First-principles data

According to GGA-PBEsol, cubic BaTiIrIn [F-43m, #216] has an average volume per atom of 20.6 Å³ per atom.
At the vdW-DF3-opt1 level, NiAs-type TiAs [P6<sub>3</sub>/mmc, #194] (at p = 2 GPa) shows an average volume per atom of 17.1 Å³ per atom.